YAl3Se6 [P1] by r2SCAN+rVV10 -> theoretical density 4.12 g/cm³, decomposition energy (negative if stable) 15 meV atom⁻¹, energy of cohesion 4.46 eV/atom
Cd3InCr8AsSe3S12 [Pm], transition: Curie by HSE06 fit to orders -> mean-field Curie temperature from HSE06 energy mapping 286 K, paramagnetic Curie temperature θ_p by energy-mapping analysis with HSE06 267 K, magnon bandwidth from HSE06 energy mapping 86 meV, spin-wave stiffness D from HSE06 energy mapping 62 meV Å²
ZnFeOCl3 [P21] by r2SCAN+U+rVV10 -> average volume per atom 22.8 Å³/atom
NaCu3Te2 (10-17) surface [R3m] by r2SCAN+rVV10 (remark: may be polar) -> E_surf 0.43 J m⁻²
Ti6Fe24AlSi17 [Immm] by PBEsol+DMFT at 600 K with a fixed double counting, paramagnetic -> DMFT bandgap E_g in the PM phase 0.0 eV, mass enhancement m*/m from DFT+DMFT 1.20, electronic specific heat coefficient γ per formula unit from dynamical mean-field theory 9.5 mJ/(mol K²), largest equal-time local moment along one axis in DMFT 1.59 μ_B, maximum single-axis long-lived local moment of the paramagnetic phase from DMFT 0.07 μ_B
ThVO4 [I41/amd] by HSE06 -> theoretical energy band gap 2.49 eV
LiYVO4 [P-421m] by r2SCAN+U -> formation energy per atom -3.01 eV/atom
Hf2SiN4 [Imma] by r2SCAN -> theoretical density 9.06 g/cm³, decomposition energy (negative if stable) 136 meV atom⁻¹, energy of cohesion 6.76 eV/atom
Th2SbON [P3m1] by r2SCAN+rVV10 -> shear modulus μ 66 GPa, Young modulus 168 GPa
Li2HfTeO6 [R3] by derived from the RPA on the volume (on r2SCAN's orbitals) -> density (RPA) 6.09 g/cm³
CoPdSi [P-62m] by r2SCAN -> shear modulus μ 74 GPa, Young modulus 197 GPa
Sr2IrO5 [P21/c] by r2SCAN -> theoretical density 6.82 g/cm³, decomposition energy (negative if stable) -3 meV atom⁻¹, energy of cohesion 5.19 eV/atom
PtHfTeSe6 [P3m1] by r2SCAN+rVV10 -> formation energy per atom -0.65 eV/atom
Li8Mn3Ge4O15 [Cm] by r2SCAN+U -> theoretical density 3.71 g/cm³, decomposition energy (negative if stable) 45 meV atom⁻¹
Li2FeTe2 [C2/m] by r2SCAN -> maximum on-site magnetic moment 3.50 μ_B, magnetization 0.00 T, E(lowest non-FM order) − E(FM) -8.7 meV per magnetic atom
KCaAl2F9 [C2221] by r2SCAN -> formation energy per atom -3.86 eV/atom
CrReF7 [C2221] by r2SCAN+U+rVV10 -> magnetic moment 0.00 Bohr magnetons per atom
ZrNbWN5 [C2/m] by r2SCAN -> formation energy per atom -0.99 eV/atom
olivine-type Ca2SiS4 by r2SCANh -> theoretical E_g (direct) 4.22 eV, theoretical density 2.27 g/cm³, decomposition energy (negative if stable) -42 meV atom⁻¹
Ru2AgGe [P1] by r2SCAN -> formation energy per atom -0.06 eV/atom
FeVO3 [Pna21] by r2SCAN -> theoretical density 4.90 g/cm³, decomposition energy (negative if stable) 28 meV atom⁻¹, energy of cohesion 5.73 eV/atom
FeO [C2/c] by r2SCAN+U -> spin polarisation of the current along its most favourable direction 0.00 %, maximal altermagnetic spin-splitting energy 0.00 eV, avg. altermagnetic splitting ΔE_avg 0.000 eV, stabilization energy of the best altermagnetic state over the best non-altermagnetic state -18.7 meV per magnetic atom
Y6Fe3Ni [Cm], (20-1) surface by r2SCAN -> E_surf 0.95 J m⁻²
SrLaCuN2 [P4mm] by r2SCAN -> average volume per atom 17.9 Å³/atom
BaMnSbSe4 [P21/c] by r2SCAN -> magnetic moment 0.00 Bohr magnetons per atom
WO3 [P-421c] by r2SCAN+rVV10 -> formation energy per atom -2.34 eV/atom; vs observed: WO3 (monoclinic, P21/c): formation enthalpy = -842.7 kJ/mol (298 K)
Ca2Fe2TaN5 [C2] by HSE06 -> formation energy per atom -0.84 eV/atom
ordered Ta0.5Nb0.5Ir3 [P4/mmm] by r2SCAN -> theoretical density 20.01 g/cm³, decomposition energy (negative if stable) 5 meV atom⁻¹, energy of cohesion 7.83 eV/atom, Fermi-level density of states 0.30 per eV per atom
CaMgRh2O5 [P21/m] by r2SCAN -> formation energy per atom -1.91 eV/atom
orthorhombic LiGaSe2 (120) surface by r2SCAN -> E_surf 0.43 J m⁻²
Ti2WCo9 [P-3m1] by r2SCAN -> formation energy per atom -0.06 eV/atom
Cr2Nb11O8 [I4/mmm], double counting: following, bands: pbesol, kelvin: 600 by PBEsol+DMFT at 600 K, paramagnetic -> DMFT bandgap E_g in the PM phase 0.0 eV, mass enhancement m*/m from DFT+DMFT 1.15, electronic specific heat coefficient γ per formula unit from dynamical mean-field theory 37.6 mJ/(mol K²), maximum single-axis long-lived local moment of the paramagnetic phase from DMFT 0.21 μ_B, largest equal-time local moment along one axis in DMFT 1.87 μ_B